{"compound": "diamond cubic Si", "space_group": "Fd-3m, cubic", "system": "Ge–vacancy pair (Va_Si–Ge_Si), charge -1, spin 3/2, about C3v symmetry, nucleus: Si with 4 Si at 2.36 to 2.37 Å, 6.54 Å from the atom with the most spin, mean of 3 alike", "method": "DD-PBE0 on HSE06 geometries", "remark": "the ground state is unsure", "atomic spin population (Voronoi partitioning) [electrons]": 0.031}